| compound | space group | case | theory | remark | result |
|---|---|---|---|---|---|
| amorphous In-Zn oxide (In:Zn = 1:1) | - | O atom (neighbours In at 2.11 Å (which has 5 O), In at 2.30 Å (6 O), In at 2.31 Å (6 O), Zn at 2.45 Å (5 O)), defect-free, quenched sample 2, 1 eV broadening, energy scale calibrated to ZnO's measured peak | r²SCAN with half a core hole | such values missed their lab check; a learned potential made the glass | leading-edge position of the O K-edge XAS at σ_abs = 0.25 Mb 530.56 eV; centroid energy of the O K-edge absorption spectrum between 528 and 548 eV 537.55 eV; O K-edge XAS peak position (1st of 2 peaks) 533.0 eV; hν at the 2nd of 2 O K-edge absorption maxima 537.5 eV |
| bare amorphous InGaZnO4 | - | surface O atom (bonded to H, Ga and In; level with the adsorbate-free surface's top heavy atom) beside reacted acetic acid (split into C2H3O2 (on In and Zn) and H (on O)), coverage 0.86 per nm² | r²SCAN ΔSCF on r²SCAN+rVV10 geometries | its lab check passed, but had no case like this; one small patch, and a learned potential made the glass; other products may be lower | binding energy E_b of the oxygen 1s level with respect to the vacuum level of the surface without adsorbates (calibrated to one measured line) 538.64 eV; binding energy offset of the oxygen 1s photoemission peak from the substrate's own peak 2.60 eV; initial-state contribution to the O 1s core-level shift relative to the substrate peak 1.40 eV; relaxation contribution to the O 1s chemical shift with respect to the substrate peak 1.20 eV |
| the aqueous half-reaction [MoCl5(H2O)] + e⁻ ⇌ [MoCl5(H2O)]⁻ | - | - | PBE0-D3(BJ)/SMD//B3LYP-D4 with 12 explicit outer waters | the method's mean absolute error on like measurements is 0.19 V; a species often fell apart among outer waters | standard electrode potential vs SHE 1.60 V |
| mixed-dimer (2×4) reconstruction of clean InP(001) | - | neutral S atom on P's site, A = 2.77 nm² per surface cell | HSE06-D3(BJ)//r²SCAN+rVV10 | r2SCAN+rVV10 missed its lab check | segregation energy from the seventh atomic layer to the top atomic layer (negative if favourable) -0.77 eV; segregation energy from the seventh atomic layer to the third atomic layer (negative if favourable) -0.63 eV |
| interstitial H near the interface of orthorhombic Hf0.5Zr0.5O2(100) on amorphous SiO2 | - | 2.7 Å into the amorphous SiO2 from interface 2, bonded to 1 O at charge +1, bonded to 1 Si + 1 Zr at charge -1, Fermi level at the VBM of orthorhombic Hf0.5Zr0.5O2, against H2 molecules | HISS | one site in one model; not checked against measurements | formation energy of the 0 charge state 2.26 eV |
| amorphous multicomponent oxide with In, Ga and Zn cations in a mole ratio of 1:3:6 | - | Ga atom (bonded to 4 O; 3.27 Å from the defect) at interstitial H (charge -1; as H on metal; nearest metals Ga at 1.6 Å, Zn at 2.1 Å, In at 2.7 Å, Zn at 3.2 Å and Ga at 3.3 Å) | LAK on r²SCAN geometries | such values missed their lab check; a learned potential made the glass; usually not the lowest form at this charge; includes a lasting rearrangement of the glass | nuclear quadrupole coupling constant C_Q of ⁷¹Ga -17.4 MHz |
| coincidence interface of Ru(0001) with Ti(0001) | - | 16:13 surface unit cells, twist angle 13.9°, in-plane strain in Ti of 2.2% and 2.2% | GGA-PBEsol | the same calculation in r2SCAN missed its lab check; an idealized interface; its electronic or magnetic state is unsure | interfacial adhesion energy 5.30 J m⁻² |
| Li2RhGa | #216 | (110) single crystal, in-plane transport perpendicular to [1-10], fully diffuse surface scattering (p = 0) | r²SCAN + a Boltzmann size-effect model | not checked against measurements; its bulk resistivity comes from a calculation that missed its lab check | resistivity of a 5 nm wide square wire at 295 K 30.7 micro-ohm cm; resistivity of a 10 nm wide square wire at 295 K 19.3 micro-ohm cm; resistivity of a 20 nm wide square wire at 295 K 13.4 micro-ohm cm |
| O_i in a-In-Ga-Zn-O (In:Ga:Zn = 3:1:1) | - | charge -1, with O bonded to Ga at 1.86 Å, In at 2.10 Å, Zn at 2.12 Å | r2SCAN meta-GGA | a learned potential made the glass | net charge on that O (Bader partitioning) -1.21 e |
| reaction Ir(acac)3* → Ir(acac)2* + acac* on Si-terminated IrSi(011) (axes b < a < c) | - | acac: acetylacetonate | RPBE//rev-vdW-DF2 | DFT didn't follow the whole path; the reactant is unbound in this method, so this means little | activation energy (E_a) relative to the adsorbed reactant state 1.48 eV |
| NiF3 | #148 | - | RPBE//rev-vdW-DF2 | open d shells are described poorly without a U; only collinear orders in a small cell were searched | net magnetic moment per f.u. 1 μ_B; maximum magnetic moment on an individual atom 1.38 μ_B |
| interstitial H near the interface of pseudomorphic Si0.5Ge0.5 on Si(001) | - | 6.8 Å into the Si from interface 1, bonded to 2 Si at charge +1, bonded to 1 Si at charge -1 | TASK | one site in one model; the same calculation in HSE06 missed its lab check | +1/-1 trap level above the Si0.5Ge0.5 valence band edge 0.17 eV |
| gaseous GaH(NMe3)⁺ | - | doublet, cation of: hydrido(trimethylamine)gallium | ωB97X-D3(BJ) | - | E_ZPE 3.523 eV |
| gaseous allyl | - | name: allyl radical | binary-encounter-Bethe (BEB) theory on Hartree-Fock orbitals with an ωB97M-V threshold | - | peak total electron-impact ionisation cross-section 7.40 Å² |
| bare W(110) | - | reaction [C2H3O2]* + Mo(C6H6)2 → [C2H3O2]Mo(C6H6)* + C6H6 at a full inhibitor layer of acetic acid (bound by AcOH → C2H3O2* + ½ H2; 7.4 per nm²), 1.48 nm² cell | rev-vdW-DF2//r²SCAN+rVV10 | not checked against measurements; a lower path may exist; a structure isn't fully relaxed; from a constrained structure, not a true saddle | transition-state level, with the zero of energy at the separated reactants 2.27 eV |
| gaseous NbF5(CO) | - | name: carbonylpentafluoroniobium | ωB97X-D3(BJ) | - | θ_max(F–Nb–F) 157 deg |
| alpha-quartz SiO2 | P3221 | B on Si's site next to interstitial Cu, charge -1, spin 1/2, about C2 symmetry, nucleus: O with 2 Si at 1.61 to 1.62 Å, 3.39 Å from the atom with the most spin, mean of 2 alike | DD-PBE0 on HSE06 geometries | this charge is never the stable one | ¹⁷O Fermi contact term -4.96 MHz; ¹⁷O anisotropic hfi parameter (A∥ − a)/2 -0.71 MHz; ¹⁷O NQCC -5.55 MHz; net spin within the atom's Voronoi cell 0.010 electrons |
| gas-phase reaction Mo(NEtMe)6 + H2O → Mo(NEtMe)5(OH) + HNEtMe | - | - | r²SCAN-D4//PBE0-D3(BJ) | not checked against measurements | ΔrH(298 K) -42.1 kJ mol⁻¹ |
| hydroxyl-covered (0001) face of alpha-Al2O3 bearing 15.3 bridged OH groups per square nanometre | - | surface O atom (bonded to H and 2 Al, and to Al of the adsorbate; donating 2 H bonds to O; level with the adsorbate-free surface's top heavy atom; one of 3 alike) beside intact adsorbed AlBr3, θ = 0.73 nm⁻² | r²SCAN ΔSCF on r²SCAN+rVV10 geometries | its lab check passed, but had no case like this | binding energy E_b of the oxygen 1s level with respect to the vacuum level of the surface without adsorbates (calibrated to one measured line) 536.23 eV; binding energy offset of the oxygen 1s photoemission peak from the substrate's own peak 1.99 eV; initial-state contribution to the O 1s core-level shift relative to the substrate peak 1.51 eV; relaxation contribution to the O 1s chemical shift with respect to the substrate peak 0.48 eV |
| SiOC(CH3)(CHC(CH3)(O)) on the Si-terminated CoSi2(111) surface | - | - | rev-vdW-DF2 | this method missed its lab check | formation energy w.r.t. CH4(g) + H2O(g) + SiH4(g) + H2(g) 3.85 eV |
| reaction Ni(iPr-dad)2(g) + Si2H6(g) → NiSi2(s) + 4 CH3C(CH2)NH2(g) + 2 C2H4(g) + H2(g) | - | iPr-dad: 1,4-diisopropyl-1,4-diazabutadiene | ωB97M-V with measured sublimation enthalpies and rev-vdW-DF2's formation energy of the solid | this method missed its lab check | enthalpy of reaction at 298 K -0.47 eV |
| hexafluorobutadiene adsorbed on Si(110), with one H on each top Si atom | - | molecularly adsorbed at 0.80 per nm² | r²SCAN+rVV10 | - | net QTAIM charge of the adsorbate -0.03 e; adsorption-induced change in vacuum level, ΔE_vac -0.08 eV |
| the gas-phase dissociative ionization e⁻ + AlOBr → AlBr⁺ + O + 2 e⁻ | - | - | PBE0-D3(BJ)//ωB97X-D3(BJ) | not checked against measurements | thermochemical threshold at 0 K 13.12 eV |
| gaseous NbI2 | - | name: niobium diiodide | CCSD(T)//ωB97X-D3(BJ) | not checked against measurements | vertical ionization energy 8.06 eV; adiabatic IP 7.66 eV; EA_ad 1.94 eV |
| Σ49 (853)[-111] symmetric tilt grain boundary in fcc Cu | - | - | GGA-PBEsol | not checked against measurements | W_sep (work of separation) 2.89 J m⁻² |
| clean Pt(111) | - | reaction MoCl5 → MoCl4* + Cl* at a full inhibitor layer of bis(dimethylamino)dimethylsilane (bound by SiMe2(NMe2)2 → SiC6H17N2* + ½ H2; 1.2 per nm²), A = 1.67 nm² per cell | r²SCAN+rVV10 | not checked against measurements | transition-state level, with the zero of energy at the separated reactants -3.54 eV; activation energy from the adsorbed state 0.18 eV; E_TS(inhibited) − E_TS(uninhibited), each at its best site -0.44 eV; ΔE_rxn (separated reactants → adsorbed products) -3.66 eV |
| amorphous-phase HfO2, θ(F) = 6.7 nm⁻² | - | reaction Hf(hfac)2* + F* + Hhfac(g) → Hf(hfac)3* + HF(g) at a top Hf atom (originally bonded to 5 F and 1 O), surface area of 1.19 nm² per cell | RPBE//r²SCAN+rVV10 | not checked against measurements; a state may be metastable; crowded by its periodic images; one patch of a glass that a learned potential made; the surface is metastable, as it has a lower form | reaction energy of the ligand's uptake 0.96 eV |
| gaseous NbCl2⁻ | - | triplet, anion of: niobium dichloride | B2GP-PLYP-D3(BJ)//ωB97X-D3(BJ) | a ground state's spin is unsure | E_elec(S = 2) − E_elec(S = 1) 0.01 eV |
| Mg(O2CH)(g) + e⁻ → Mg(g) + O2CH⁻(g) | - | - | PBE0-D3(BJ)//ωB97X-D3(BJ) | not checked against measurements | thermochemical threshold at 0 K 0.29 eV |
| amorphous MoO3 with 4.1 OH per nm² (a model of molybdenum's native oxide) | - | HfCl4 adsorbed on a full inhibitor layer of butylphosphonic acid (bound by BuPO3H2 + OH* → PC4H10O3* + H2O; 3.4 per nm²), 1.46 nm² cell | transition-state theory on ωB97M-V//r²SCAN+rVV10 | not checked against measurements; a structure isn't fully relaxed; one patch of a glass that a learned potential made; with estimated vibrations | k_B T² d ln k_des/dT for molecular desorption at 250 °C 1.64 eV; log10 k_des (k_des in s⁻¹) for desorption of the intact molecule at 150 °C -1.8; log10 k_des (k_des in s⁻¹) for desorption of the intact molecule at 250 °C 2.0; log10 k_des (k_des in s⁻¹) for desorption of the intact molecule at 350 °C 4.5 |
| TiCpCl3 adsorbed on Al-terminated Al3Ti(110) | - | - | RPBE//rev-vdW-DF2 | the same calculation in rev-vdW-DF2 missed its lab check | adsorption energy ΔE_ads (exothermic negative) -0.10 eV; formation energy ΔE_f with respect to solid titanium and gaseous CH4, HCl and H2 1.99 eV |
| S dopant on the N sublattice at the (10-10)-plane 180° domain wall in wurtzite AlN | - | IDB* boundary (zigzag), defect carrying charge +1, sheet density of one defect per 93 Å² | PBEsol on r²SCAN+rVV10 geometries | not checked against measurements; uncorrected for its images' field, which can attract the wall | absolute energy difference between the two domains 0.000 eV |